At the r²SCAN level, an ordered alloy with Hf on 1 of 16 Cu sites in Cu (copper) in Fm$\bar{3}$m (Cu$_{15}$Hf, no net charge, symmetry Im-3m, stretched along [110], other stresses zero) shows a transverse strain ε_[001] under an applied tensile strain of 6% of -6.2 %, a transverse strain ε_[001] under an applied tensile strain of 6.8% of -7.2 % and a transverse strain ε_[001] under an applied tensile strain of 7.5% of -8.2 %. According to r²SCAN, cubic Mo$_{3}$Si (trimolybdenum silicide) in Pm$\bar{3}$n (Cr$_{3}$Si structure, under uniaxial tensile stress along [110]) (remark: past the first instability in r2SCAN) has an ε$_{trans}$ (⊥ load, ⊥ [001]) at ε$_{axial}$ = +20% of -6.3 %, an ε$_{trans}$ (⊥ load, ⊥ [001]) at ε$_{axial}$ = +22.5% of -6.9 %, an ε$_{trans}$ (⊥ load, ⊥ [001]) at ε$_{axial}$ = +25% of -7.6 %, an ε$_{trans}$ (⊥ load, ⊥ [001]) at ε$_{axial}$ = +27.5% of -8.1 %, an ε$_{trans}$ (⊥ load, ⊥ [001]) at ε$_{axial}$ = +30% of -8.7 % and an ε$_{trans}$ (⊥ load, ⊥ [001]) at ε$_{axial}$ = +32.5% of -9.4 %. According to r²SCAN, NiAl in Pm-3m (under a constant hydrostatic tension of 2 GPa, in tension along [100], other stresses relaxed, stress and strain counted from the hydrostatic state) has a transverse strain ε_[010] under an applied tensile strain of 15% of -5.5 %, a transverse strain ε_[010] under an applied tensile strain of 17.5% of -6.3 %, a transverse strain ε_[010] under an applied tensile strain of 20% of -7.1 %, a transverse strain ε_[010] under an applied tensile strain of 22.5% of -7.8 %, a transverse strain ε_[010] under an applied tensile strain of 25% of -8.5 % and a transverse strain ε_[010] under an applied tensile strain of 27.5% of -9.0 %. At the r²SCAN level, cubic InAs (indium monoarsenide) in F$\bar{4}$3m (constant hydrostatic P = −2 GPa, tension ∥ [111], other σ$_{ij}$ relaxed, σ and ε referenced to the state under P alone) shows a transverse strain ε_[1$\bar{1}$0] under an applied tensile strain of 14.1% of -1.4 %, a transverse strain ε_[1$\bar{1}$0] under an applied tensile strain of 15% of -1.4 %, a transverse strain ε_[1$\bar{1}$0] under an applied tensile strain of 16.2% of -1.3 % and a transverse strain ε_[1$\bar{1}$0] under an applied tensile strain of 17.5% of -1.3 %. At the r²SCAN level, cubic BaF$_{2}$ (barium difluoride) in Fm$\bar{3}$m (fluorite structure, uniaxial tension along [110], all other stress components relaxed) shows a transverse strain ε_[001] under an applied tensile strain of 15% of -3.3 %. At the PBEsol level, Co in P63/mmc (in tension along [10-11], other stresses relaxed) shows a transverse strain ε_[$\bar{1}$2$\bar{1}$0] under an applied tensile strain of 1% of -0.3 %, a transverse strain ε_[$\bar{1}$2$\bar{1}$0] under an applied tensile strain of 2.5% of -0.6 %, a transverse strain ε_[$\bar{1}$2$\bar{1}$0] under an applied tensile strain of 5% of -1.0 %, a transverse strain ε_[$\bar{1}$2$\bar{1}$0] under an applied tensile strain of 6.2% of -1.2 %, a transverse strain ε_[$\bar{1}$2$\bar{1}$0] under an applied tensile strain of 7.5% of -1.1 % and a transverse strain ε_[$\bar{1}$2$\bar{1}$0] under an applied tensile strain of 8.1% of -0.9 %. According to r²SCAN, orthorhombic TiSi$_{2}$ (titanium disilicide) in Cmcm (C49 structure with a < c < b, stretched along [100] under uniaxial stress) has a transverse strain ε_[010] under an applied tensile strain of 1% of -0.2 %, a transverse strain ε_[010] under an applied tensile strain of 2.5% of -0.6 %, a transverse strain ε_[010] under an applied tensile strain of 5% of -1.0 %, a transverse strain ε_[010] under an applied tensile strain of 7.5% of -1.4 %, a transverse strain ε_[010] under an applied tensile strain of 10% of -2.0 % and a transverse strain ε_[010] under an applied tensile strain of 12.5% of -2.5 %. According to r²SCAN, an ordered alloy with Zr on 1 of 16 Ru sites in Ru (elemental ruthenium) in P6$_{3}$/mmc (neutral Ru$_{15}$Zr supercell, space group P$\bar{6}$m2, uniaxial tension along [0001], all other stress components relaxed) (remark: run without spin, though a magnetic state lies lower at the highest stress) has an ε$_{trans}$ (⊥ load, ⊥ [2$\bar{1}$$\bar{1}$0]) at ε$_{axial}$ = +1% of -0.2 %, an ε$_{trans}$ (⊥ load, ⊥ [2$\bar{1}$$\bar{1}$0]) at ε$_{axial}$ = +2.5% of -0.6 %, an ε$_{trans}$ (⊥ load, ⊥ [2$\bar{1}$$\bar{1}$0]) at ε$_{axial}$ = +5% of -1.1 %, an ε$_{trans}$ (⊥ load, ⊥ [2$\bar{1}$$\bar{1}$0]) at ε$_{axial}$ = +7.5% of -1.5 %, an ε$_{trans}$ (⊥ load, ⊥ [2$\bar{1}$$\bar{1}$0]) at ε$_{axial}$ = +8.8% of -1.7 % and an ε$_{trans}$ (⊥ load, ⊥ [2$\bar{1}$$\bar{1}$0]) at ε$_{axial}$ = +10% of -1.9 %. According to r²SCAN, tetragonal Sn (elemental tin) in I4$_{1}$/amd (white-tin structure type, loaded in tension along [100], other stresses relaxed) has a transverse strain ε_[010] under an applied tensile strain of 1% of -0.5 %, a transverse strain ε_[010] under an applied tensile strain of 2.5% of -1.4 %, a transverse strain ε_[010] under an applied tensile strain of 3.8% of -2.4 %, a transverse strain ε_[010] under an applied tensile strain of 4.4% of -3.0 % and a transverse strain ε_[010] under an applied tensile strain of 4.7% of -3.7 %. According to r²SCAN, cubic CoAl (cobalt monoaluminide) in Pm$\bar{3}$m (stretched along [110], otherwise unconstrained) (remark: run without spin, though a magnetic state lies lower at the highest stress; past the first instability in r2SCAN) has a transverse strain ε_[001] under an applied tensile strain of 12.5% of -2.4 %, a transverse strain ε_[001] under an applied tensile strain of 15% of -2.7 %, a transverse strain ε_[001] under an applied tensile strain of 17.5% of -2.9 %, a transverse strain ε_[001] under an applied tensile strain of 20% of -3.1 %, a transverse strain ε_[001] under an applied tensile strain of 22.5% of -3.2 % and a transverse strain ε_[001] under an applied tensile strain of 25% of -3.4 %. According to r²SCAN, hexagonal Ge (germanium) in P6$_{3}$/mmc (hexagonal-diamond structure, in tension along [0001], other stresses relaxed) has an ε$_{trans}$ (⊥ load, ⊥ [2$\bar{1}$$\bar{1}$0]) at ε$_{axial}$ = +1% of -0.1 %, an ε$_{trans}$ (⊥ load, ⊥ [2$\bar{1}$$\bar{1}$0]) at ε$_{axial}$ = +2.5% of -0.2 %, an ε$_{trans}$ (⊥ load, ⊥ [2$\bar{1}$$\bar{1}$0]) at ε$_{axial}$ = +5% of -0.4 %, an ε$_{trans}$ (⊥ load, ⊥ [2$\bar{1}$$\bar{1}$0]) at ε$_{axial}$ = +7.5% of -0.6 %, an ε$_{trans}$ (⊥ load, ⊥ [2$\bar{1}$$\bar{1}$0]) at ε$_{axial}$ = +10% of -0.7 % and an ε$_{trans}$ (⊥ load, ⊥ [2$\bar{1}$$\bar{1}$0]) at ε$_{axial}$ = +12.5% of -0.8 %. At the r²SCAN level, rhombohedral GeTe (germanium(II) telluride) in R3m (polar rhombohedral structure, uniaxial tension along [2$\bar{1}$$\bar{1}$0], other stresses relaxed) (remark: past the first instability in r2SCAN) shows a transverse strain ε_[01$\bar{1}$0] under an applied tensile strain of 20% of -7.8 %, a transverse strain ε_[01$\bar{1}$0] under an applied tensile strain of 22.5% of -9.8 %, a transverse strain ε_[01$\bar{1}$0] under an applied tensile strain of 25% of -11.6 % and a transverse strain ε_[01$\bar{1}$0] under an applied tensile strain of 27.5% of -13.7 %.